Calculated properties

Mg2B2O5 [P21/c]; r2SCAN shifted to the HSE06 gap; E$_{onset}$ (direct absorption, α = 1/μm) 7.50 eV; calculated absorption onset relative to the band gap 0.25 eV; E$_{onset}$ (direct absorption, α = 10/μm) 8.80 eV; direct absorption coefficient at 589 nm 0.00 per μm; theoretical maximum power conversion efficiency of a 0.5 μm thick solar cell from direct absorption 0.0 %
LiCrP2O7 [P21]; r2SCAN+U shifted to the HSE06 gap; E$_{onset}$ (direct absorption, α = 1/μm) 4.89 eV; calculated absorption onset relative to the band gap 0.22 eV; E$_{onset}$ (direct absorption, α = 10/μm) 6.09 eV; direct absorption coefficient at 589 nm 0.00 per μm; theoretical maximum power conversion efficiency of a 0.5 μm thick solar cell from direct absorption 0.0 %
orthorhombic YMnAlO$_5$ [Pbam, No. 55]; r2SCAN+U shifted to the HSE06 gap; E$_{onset}$ (direct absorption, α = 1/μm) 3.99 eV; calculated absorption onset relative to the band gap 0.21 eV; E$_{onset}$ (direct absorption, α = 10/μm) 4.17 eV; direct absorption coefficient at 589 nm 0.00 per μm; theoretical maximum power conversion efficiency of a 0.5 μm thick solar cell from direct absorption 0.1 %
rhombohedral ordered LiMg$_{0.5}$Cd$_{0.5}$Cl$_3$ [R3, No. 146]; r2SCAN shifted to the HSE06 gap; E$_{onset}$ (direct absorption, α = 1/μm) 5.47 eV; calculated absorption onset relative to the band gap 0.08 eV; E$_{onset}$ (direct absorption, α = 10/μm) 5.98 eV; direct absorption coefficient at 589 nm 0.00 per μm; theoretical maximum power conversion efficiency of a 0.5 μm thick solar cell from direct absorption 0.0 %
triclinic C$_8$H$_7$N$_5$O$_2$ [P$\bar{1}$, No. 2]; r2SCAN+rVV10 shifted to the HSE06 gap; E$_{onset}$ (direct absorption, α = 1/μm) 3.38 eV; calculated absorption onset relative to the band gap 0.04 eV; E$_{onset}$ (direct absorption, α = 10/μm) 3.59 eV; direct absorption coefficient at 589 nm 0.00 per μm; theoretical maximum power conversion efficiency of a 0.5 μm thick solar cell from direct absorption 1.8 %
YBi3Ti3O12 [Pc]; r2SCAN shifted to the HSE06 gap; E$_{onset}$ (direct absorption, α = 1/μm) 4.44 eV; calculated absorption onset relative to the band gap 0.55 eV; E$_{onset}$ (direct absorption, α = 10/μm) 4.72 eV; direct absorption coefficient at 589 nm 0.00 per μm; theoretical maximum power conversion efficiency of a 0.5 μm thick solar cell from direct absorption 0.0 %
LiCeF4 [I41/a]; r2SCAN+U shifted to the HSE06 gap; E$_{onset}$ (direct absorption, α = 1/μm) 4.77 eV; calculated absorption onset relative to the band gap 0.02 eV; E$_{onset}$ (direct absorption, α = 10/μm) 6.95 eV; direct absorption coefficient at 589 nm 0.00 per μm; theoretical maximum power conversion efficiency of a 0.5 μm thick solar cell from direct absorption 0.0 %
CaCoGeO4 [Pnma]; r2SCAN+U shifted to the HSE06 gap; E$_{onset}$ (direct absorption, α = 1/μm) 4.92 eV; calculated absorption onset relative to the band gap 0.92 eV; E$_{onset}$ (direct absorption, α = 10/μm) 5.69 eV; direct absorption coefficient at 589 nm 0.00 per μm; theoretical maximum power conversion efficiency of a 0.5 μm thick solar cell from direct absorption 0.0 %
C10H15N9Zn [P-1]; r2SCAN+rVV10 shifted to the HSE06 gap; E$_{onset}$ (direct absorption, α = 1/μm) 3.21 eV; calculated absorption onset relative to the band gap 0.04 eV; E$_{onset}$ (direct absorption, α = 10/μm) 3.74 eV; direct absorption coefficient at 589 nm 0.00 per μm; theoretical maximum power conversion efficiency of a 0.5 μm thick solar cell from direct absorption 2.7 %
monoclinic CaZrCl$_6$ [C2/m, No. 12]; r2SCAN+rVV10 shifted to the HSE06 gap; E$_{onset}$ (direct absorption, α = 1/μm) 4.82 eV; calculated absorption onset relative to the band gap 0.23 eV; E$_{onset}$ (direct absorption, α = 10/μm) 5.06 eV; direct absorption coefficient at 589 nm 0.00 per μm; theoretical maximum power conversion efficiency of a 0.5 μm thick solar cell from direct absorption 0.0 %
triclinic C$_{12}$H$_{21}$ClN$_2$O [P$\bar{1}$, No. 2]; r2SCAN+rVV10 shifted to the HSE06 gap; E$_{onset}$ (direct absorption, α = 1/μm) 5.08 eV; calculated absorption onset relative to the band gap 0.03 eV; E$_{onset}$ (direct absorption, α = 10/μm) 5.10 eV; direct absorption coefficient at 589 nm 0.00 per μm; theoretical maximum power conversion efficiency of a 0.5 μm thick solar cell from direct absorption 0.0 %
rhombohedral FeAlF$_6$ [R$\bar{3}$, No. 148]; r2SCAN+U shifted to the HSE06 gap; E$_{onset}$ (direct absorption, α = 1/μm) 5.63 eV; calculated absorption onset relative to the band gap 0.01 eV; E$_{onset}$ (direct absorption, α = 10/μm) 5.68 eV; direct absorption coefficient at 589 nm 0.00 per μm; theoretical maximum power conversion efficiency of a 0.5 μm thick solar cell from direct absorption 0.0 %
LuY3O6 [C2]; r2SCAN shifted to the HSE06 gap; E$_{onset}$ (direct absorption, α = 1/μm) 5.68 eV; calculated absorption onset relative to the band gap 0.08 eV; E$_{onset}$ (direct absorption, α = 10/μm) 6.49 eV; direct absorption coefficient at 589 nm 0.00 per μm; theoretical maximum power conversion efficiency of a 0.5 μm thick solar cell from direct absorption 0.0 %
monoclinic Cs$_3$LaF$_6$ [C2/m, No. 12]; r2SCAN shifted to the HSE06 gap; E$_{onset}$ (direct absorption, α = 1/μm) 8.27 eV; calculated absorption onset relative to the band gap 0.56 eV; E$_{onset}$ (direct absorption, α = 10/μm) 9.13 eV; direct absorption coefficient at 589 nm 0.00 per μm; theoretical maximum power conversion efficiency of a 0.5 μm thick solar cell from direct absorption 0.0 %
BaSrAmSbO6 [P-1]; r2SCAN shifted to the HSE06 gap; E$_{onset}$ (direct absorption, α = 1/μm) 3.02 eV; calculated absorption onset relative to the band gap 0.14 eV; E$_{onset}$ (direct absorption, α = 10/μm) 3.08 eV; direct absorption coefficient at 589 nm 0.00 per μm; theoretical maximum power conversion efficiency of a 0.5 μm thick solar cell from direct absorption 3.9 %
monoclinic NaCaMnCl5 [C2/c, No. 15]; r2SCAN+U+rVV10 shifted to the HSE06 gap; E$_{onset}$ (direct absorption, α = 1/μm) 5.86 eV; calculated absorption onset relative to the band gap 0.09 eV; E$_{onset}$ (direct absorption, α = 10/μm) 6.59 eV; direct absorption coefficient at 589 nm 0.00 per μm; theoretical maximum power conversion efficiency of a 0.5 μm thick solar cell from direct absorption 0.0 %